Calculated properties

When amorphous (ZnO)₀.₅₆(SiO₂)₀.₂₄(SnO₂)₀.₂ is calculated with r²SCAN (remark: a learned potential made the glass), the ε(0) is 10.934.

We ran r²SCAN on amorphous Ta82Nb18 oxide (remark: a learned potential made the glass) and found that its ε(0) is 20.437.

When amorphous (In₂O₃)₀.₁₇₆(SnO₂)₀.₃₁₈(GeO₂)₀.₃₀₆(ZnO)₀.₂ is calculated with r²SCAN (remark: a learned potential made the glass), the ε(0) is 13.043.

We ran r²SCAN on amorphous (SnO₂)₀.₄₇₂(Ga₂O₃)₀.₁₉₃(ZnO)₀.₂₈₆(In₂O₃)₀.₀₅ (remark: a learned potential made the glass) and found that its ε(0) is 13.764.

When amorphous Ge18Se70Te12 is calculated with r²SCAN (remark: a learned potential made the glass), the ε(0) is 10.211.

When amorphous In₂O₃-SnO₂ (molar ratio 90.5:9.5) is calculated with r²SCAN (remark: a learned potential made the glass), the ε(0) is 17.532.

When amorphous HfO₂–SiO₂ (58 mol% HfO₂, 42 mol% SiO₂) is calculated with r²SCAN (remark: a learned potential made the glass), the ε(0) is 10.871.

When B2O3-P2O5-SrO glass (molar ratio 63.9:21.3:14.8) is calculated with r²SCAN (remark: a learned potential made the glass), the ε(0) is 4.742.